Computed values

At the PBEsol on rescaled r2SCAN geometries level, a free-standing 1.17 nm thick (001) film of Si2W (space group I4/mmm, #139) (9 atomic layers, both faces Si-terminated and cut 1.29 Å above the next W layer, 300 K, current along [110]) (remark: not checked against measurements) shows a ballistic-limit G/W (chemical potential shift Δμ = -0.2 eV) of 7.48 G₀/nm, a ballistic-limit G/W (chemical potential shift Δμ = -0.1 eV) of 5.67 G₀/nm, a ballistic-limit G/W (chemical potential shift Δμ = +0.1 eV) of 8.09 G₀/nm and a ballistic-limit G/W (chemical potential shift Δμ = +0.2 eV) of 8.99 G₀/nm.